DFT results

| Crystal | Space group | Method | Density of states effective mass for electrons mde with the HSE06 hybrid functional [m_0] |
|---|---|---|---|
| strontium zirconium oxide Sr3Zr2O7 | Ccce | HSE06 with spin-orbit coupling where it matters, at 300 K | 1.25 |
| strontium gallium oxide Sr3Ga4O9 | P-1 | HSE06 with spin-orbit coupling where it matters, at 300 K | 0.39 |